DFT results

HSE06 run on YBa2B2O6Cl (P2_1/m, no. 11), substitutional strontium impurity at the yttrium site, on 1 of 4 sublattice sites (remark: doubtful: it includes the strain energy of another functional's geometry) finished: ΔE_sub = 5.22 eV
PBEsol run on PtCoWTi (Pmmm, no. 47), neutral cobalt vacancy, 32-atom cell, μ_i = μ_i(pure element) finished: formation energy = 2.54 eV
vdW-DF run on HfCdCu2S4 (Fmm2, no. 42) finished: CBM effective mass = 0.67 m₀
LDA run on Zn5SSe2Te2 (I-4m2), (100) surface, 6.1 Å film (remark: doubtful: it includes the strain energy of another functional's geometry) finished: surface energy = 0.57 J/m2
r2SCAN run on Cu3Nb2Si (P6_3/mmc, no. 194), substitutional chromium impurity at the niobium site, on 1 of 12 sublattice sites finished: electronic DOS in a window of about ±0.4 eV centered on the Fermi energy = 0.731 states/eV per atom, spin polarisation near the Fermi level = -5.66 %, total magnetic moment per cell = 3.356 Bohr magnetons, maximum local spin moment = 3.523 Bohr magnetons
PET-MAD-S 1.6 (machine-learned potential) run on GeScGaTe4 (I-4, no. 82) (remark: doubtful: the cell and its end members may not have kept one structure) finished: GeSc2Te4–GeGa2Te4 mixing energy (I-4 endmembers as reference) = 17.31 meV/atom
LDA run on Ta2NbP, (010) film, about 14 Å thick (on the ordered crystal's own axes) finished: electronic DOS in a window of about ±0.2 eV centered on the Fermi energy = 0.694 states/eV per atom
HSE06 run on Zn2Si33C35 (P1, no. 1), dopants on nearby sites (remark: doubtful: it includes the strain energy of another functional's geometry) finished: E_int of the pair (< 0 for attraction) = -0.112 eV